Simulation summary

* ZrIn6 in Fm-3m: rMS-RPBEl mean atomic volume 25.4 Å^3/atom